Computed values

Task: estimate the DFT-r2SCAN result for In2PSb [P-4m2, tetragonal] (under an applied pressure of 3 GPa).
Answer: lattice constant a 4.327 Å, lattice constant c 6.145 Å, density 5.520 g/cm³, mean distance to the nearest neighbour 2.611 Å and mean distance from the P site to its 4 nearest neighbours 2.566 Å

Task: estimate the DFT-PBE result for AlSb [F-43m] (on the lattice of GaSb).
Answer: mean distance to the nearest neighbour 2.691 Å and mean distance from the Al site to its 4 nearest neighbours 2.691 Å

Q: What does DFT-PBEsol give for HfTaMo2 [P4/mmm, tetragonal] (at the lattice parameters of TiTaMo2)?
A: The resistivity times mean free path, ρλ (in the basal plane) is 4.909 10⁻¹⁶ Ω m² and the resistivity times mean free path, ρλ (along c) is 4.970 10⁻¹⁶ Ω m².

Task: estimate the r²SCAN+D3(BJ)-ATM+SOC result for cubic AlLaO3 [Pm-3m] (+3% uniaxial strain along [110]).
Answer: hole mass (harmonic mean over directions) 0.944 m_e, energy relative to the unstrained cell 10.57 meV/atom and uniaxial stress, positive in tension 10.26 GPa